Task: estimate the r²SCAN+rVV10 result for orthorhombic Rb2Pt3Se4 in Fmmm, no. 69.
Answer: largest Brillouin figure n⁷p²/ρv 2615.3 10⁻⁹ m² s/kg, change of the mean refractive index with pressure 64.14 10⁻³ per GPa, largest stress-optic coefficient 51.7 per TPa and largest acousto-optic figure of merit for longitudinal sound 546.5 10⁻¹⁵ s³/kg

Task: estimate the r²SCAN+rVV10 result for monoclinic PbHClF2 in P2_1/m, no. 11.
Answer: largest Brillouin figure n⁷p²/ρv 150.3 10⁻⁹ m² s/kg, change of the mean refractive index with pressure 8.55 10⁻³ per GPa, largest stress-optic coefficient 9.1 per TPa and largest acousto-optic figure of merit for longitudinal sound 9.22 10⁻¹⁵ s³/kg

Q: What does r²SCAN+rVV10 give for orthorhombic K2CuP in Cmcm, no. 63?
A: The largest Brillouin figure n⁷p²/ρv is 715.7 10⁻⁹ m² s/kg, the change of the mean refractive index with pressure is 22.56 10⁻³ per GPa, the largest stress-optic coefficient is 99.1 per TPa and the largest acousto-optic figure of merit for longitudinal sound is 183.42 10⁻¹⁵ s³/kg.

Q: What does r²SCAN+rVV10 give for tetragonal spinel LiZnNbO4?
A: The largest Brillouin figure n⁷p²/ρv is 132.9 10⁻⁹ m² s/kg, the change of the mean refractive index with pressure is 2.09 10⁻³ per GPa, the largest stress-optic coefficient is 6.2 per TPa and the largest acousto-optic figure of merit for longitudinal sound is 1.51 10⁻¹⁵ s³/kg.

Task: estimate the r²SCAN+rVV10 result for cubic Cs2NaAsBr6 in Fm-3m, no. 225.
Answer: largest Brillouin figure n⁷p²/ρv 320.9 10⁻⁹ m² s/kg, change of the mean refractive index with pressure 29.89 10⁻³ per GPa, largest stress-optic coefficient 24.47 per TPa and largest acousto-optic figure of merit for longitudinal sound 36 10⁻¹⁵ s³/kg

Q: What does r²SCAN give for CdHSI in Pmn21?
A: The largest Brillouin figure n⁷p²/ρv is 2983.6 10⁻⁹ m² s/kg, the change of the mean refractive index with pressure is 85.30 10⁻³ per GPa, the largest stress-optic coefficient is 74.2 per TPa and the largest acousto-optic figure of merit for longitudinal sound is 307.38 10⁻¹⁵ s³/kg.

Task: estimate the r²SCAN+rVV10 result for monoclinic PbY2Te4 in P2/m, no. 10.
Answer: largest Brillouin figure n⁷p²/ρv 2967.8 10⁻⁹ m² s/kg, change of the mean refractive index with pressure 32.62 10⁻³ per GPa, largest stress-optic coefficient 50.1 per TPa and largest acousto-optic figure of merit for longitudinal sound 97.58 10⁻¹⁵ s³/kg

Task: estimate the r²SCAN+rVV10 result for tetragonal Ba3Sc2O5Cl2 in I4/mmm, no. 139.
Answer: largest Brillouin figure n⁷p²/ρv 135.4 10⁻⁹ m² s/kg, change of the mean refractive index with pressure 6.68 10⁻³ per GPa, largest stress-optic coefficient 3.99 per TPa and largest acousto-optic figure of merit for longitudinal sound 6.80 10⁻¹⁵ s³/kg

Task: estimate the r²SCAN+rVV10 result for trigonal Ca2PbBr6 in P-31m, no. 162.
Answer: largest Brillouin figure n⁷p²/ρv 472 10⁻⁹ m² s/kg, change of the mean refractive index with pressure 19.41 10⁻³ per GPa, largest stress-optic coefficient 35.8 per TPa and largest acousto-optic figure of merit for longitudinal sound 26.72 10⁻¹⁵ s³/kg

Task: estimate the r²SCAN+rVV10 result for Cs2RbKI4 in Pmm2.
Answer: largest Brillouin figure n⁷p²/ρv 237.3 10⁻⁹ m² s/kg, change of the mean refractive index with pressure 37.95 10⁻³ per GPa, largest stress-optic coefficient 11.1 per TPa and largest acousto-optic figure of merit for longitudinal sound 26.98 10⁻¹⁵ s³/kg

Task: estimate the r²SCAN+rVV10 result for orthorhombic BaBr2 in Pnma.
Answer: largest Brillouin figure n⁷p²/ρv 269 10⁻⁹ m² s/kg, change of the mean refractive index with pressure 20.19 10⁻³ per GPa, largest stress-optic coefficient 11.65 per TPa and largest acousto-optic figure of merit for longitudinal sound 16.33 10⁻¹⁵ s³/kg

Q: What does r²SCAN+rVV10 give for monoclinic CaV2O6 in C2/m, no. 12?
A: The largest Brillouin figure n⁷p²/ρv is 1682 10⁻⁹ m² s/kg.

Task: estimate the r²SCAN+rVV10 result for orthorhombic Cs2AuF in Pmmm, no. 47.
Answer: largest Brillouin figure n⁷p²/ρv 527.9 10⁻⁹ m² s/kg, change of the mean refractive index with pressure 46.90 10⁻³ per GPa, largest stress-optic coefficient 47.47 per TPa and largest acousto-optic figure of merit for longitudinal sound 147.1 10⁻¹⁵ s³/kg

Task: estimate the r²SCAN+rVV10 result for rhombohedral NaIrS2 in R-3m, no. 166.
Answer: largest Brillouin figure n⁷p²/ρv 1181 10⁻⁹ m² s/kg, change of the mean refractive index with pressure 6.42 10⁻³ per GPa, largest stress-optic coefficient 34.14 per TPa and largest acousto-optic figure of merit for longitudinal sound 21.24 10⁻¹⁵ s³/kg

Task: estimate the r²SCAN result for PrInO3 in Pnma.
Answer: largest Brillouin figure n⁷p²/ρv 20.5 10⁻⁹ m² s/kg, change of the mean refractive index with pressure -1.67 10⁻³ per GPa, largest stress-optic coefficient 4.7 per TPa and largest acousto-optic figure of merit for longitudinal sound 1.19 10⁻¹⁵ s³/kg

Q: What does r²SCAN+rVV10 give for monoclinic CsAsOF4 in P2_1/c, no. 14?
A: The largest Brillouin figure n⁷p²/ρv is 111.5 10⁻⁹ m² s/kg, the change of the mean refractive index with pressure is 18.57 10⁻³ per GPa, the largest stress-optic coefficient is 4.5 per TPa and the largest acousto-optic figure of merit for longitudinal sound is 10.59 10⁻¹⁵ s³/kg.

Task: estimate the r²SCAN+rVV10 result for K2TeBr2Cl4 in I4/m.
Answer: largest Brillouin figure n⁷p²/ρv 867.8 10⁻⁹ m² s/kg, change of the mean refractive index with pressure 56.89 10⁻³ per GPa, largest stress-optic coefficient 34.38 per TPa and largest acousto-optic figure of merit for longitudinal sound 77.4 10⁻¹⁵ s³/kg

Q: What does r²SCAN+rVV10 give for monoclinic Tl4TiS4 in P2_1/c, no. 14?
A: The largest Brillouin figure n⁷p²/ρv is 3515.9 10⁻⁹ m² s/kg, the change of the mean refractive index with pressure is 97.48 10⁻³ per GPa, the largest stress-optic coefficient is 49.07 per TPa and the largest acousto-optic figure of merit for longitudinal sound is 404.3 10⁻¹⁵ s³/kg.

Q: What does r²SCAN+rVV10 give for orthorhombic LiLa2HO3 in Immm, no. 71?
A: The largest Brillouin figure n⁷p²/ρv is 86.0 10⁻⁹ m² s/kg, the change of the mean refractive index with pressure is 1.67 10⁻³ per GPa, the largest stress-optic coefficient is 3.72 per TPa and the largest acousto-optic figure of merit for longitudinal sound is 1.02 10⁻¹⁵ s³/kg.

Q: What does r²SCAN+rVV10 give for triclinic BaAl2TeI6 in P-1, no. 2?
A: The largest Brillouin figure n⁷p²/ρv is 1269.9 10⁻⁹ m² s/kg, the change of the mean refractive index with pressure is 95.57 10⁻³ per GPa, the largest stress-optic coefficient is 49.74 per TPa and the largest acousto-optic figure of merit for longitudinal sound is 282.3 10⁻¹⁵ s³/kg.